Computed values

HSE06 hybrid DFT gives the neutral aluminum self-interstitial (Alᵢ) in hafnium chromium aluminum carbide (HfCrAlC) [P-6m2, hexagonal] (cell size N_atoms = 32) a density of states within about 0.4 eV of the Fermi level of 0.243 states/eV per atom, a spin polarisation near the Fermi level of 9.30 % and a largest spin moment on one atom of 2.359 μB.
HSE12 predicts that a neutral arsenic-on-nickel antisite (As_Ni) in niobium nickel arsenide (Nb₄NiAs) [P4/mcc, tetragonal] (cell size N_atoms = 24) has a density of states within about 0.4 eV of the Fermi level of 0.501 states/eV per atom.
DFT (PBEsol) gives Ca₂Cu₄GeAs₃ [P-4m2, tetragonal] a density of states within about 0.4 eV of the Fermi level of 0.272 states/eV per atom.
r2SCAN meta-GGA gives tungsten at the hafnium position (W_Hf) (site 2 of 4) in ordered Hf₀.₈₇₅Ti₀.₁₂₅C [R-3m, rhombohedral] (1 of 21 replaced) a density of states within about 0.4 eV of the Fermi level of 0.159 states/eV per atom.